At the r²SCAN+SOC level, HfZr4Ti2N7 (R3m) (remark: doubtful: it includes the strain energy of another functional's geometry) shows a formation energy from the elements of -1.9 eV atom⁻¹.